Computed values

Within DFT (LDA), AgCuAl2 in P2/m is found to have a lowest optical phonon at the zone centre (negative if imaginary) of 110.4 cm⁻¹.
Within DFT-PBEsol, Pt3Cu in P-6m2 (on the lattice of Ru3Cu) is found to have a density of states within about 0.2 eV of the Fermi level of 1.185 states/eV per atom, a mean Fermi velocity of 3.846 10⁵ m/s, a Drude plasma energy (mean over directions) of 7.067 eV, a Drude plasma energy (in the basal plane) of 7.752 eV, a Drude plasma energy (along c) of 5.446 eV and a resistivity times mean free path, ρλ (mean over directions) of 5.285 10⁻¹⁶ Ω m².
ScInYN3 in No. 156 was studied in DFT-HSE06, where its calculated band gap equals 2.24 eV.
Within PET-OMat-S+D3(BJ) (machine-learned potential), Al3P2Sb in No. 119 is found to have a mean lattice thermal conductivity at 300 K of 24.96 W/(m K), a lattice thermal conductivity across the c axis at 300 K of 29.67 W/(m K), a lattice thermal conductivity along the c axis at 300 K of 15.53 W/(m K) and a mean lattice thermal conductivity at 300 K with a single isotope of each element of 25.22 W/(m K).